Computed values

| formula | space group | system | theory | dNN(H–Hf) at q = -1 [Å] | H displacement from the ideal lattice site, charge state -1 [Å] |
|---|---|---|---|---|---|
| HfO2 | Pca21 | H on O's site, on the 4a site with 4 Hf + 3 O neighbours at a mean 2.33 Å | r2SCAN | 1.91 | 1.40 |